{"formula": "NbAl3 (niobium trialuminide)", "sg": "I4/mmm", "case": "tI8 D0₂₂, shear loading on (001) toward [010], all other stresses relaxed", "xc": "r2SCAN", "true stress in shear at 1.4% strain [GPa]": 1.62, "true stress in shear at 3.5% strain [GPa]": 4.03, "true stress in shear at 7% strain [GPa]": 7.88, "true stress in shear at 10.5% strain [GPa]": 11.4, "true stress in shear at 14% strain [GPa]": 14.5, "true stress in shear at 17.5% strain [GPa]": 17.0}
{"formula": "SnO2", "sg": "P42/mnm", "case": "rutile-type structure, in shear on (001) along [010], other stresses relaxed", "xc": "RPBE", "true stress in shear at 21% strain [GPa]": 14.8, "true stress in shear at 24.5% strain [GPa]": 16.6, "true stress in shear at 28% strain [GPa]": 18.3, "true stress in shear at 31.5% strain [GPa]": 19.9, "true stress in shear at 35% strain [GPa]": 21.2, "true stress in shear at 36.8% strain [GPa]": 21.8}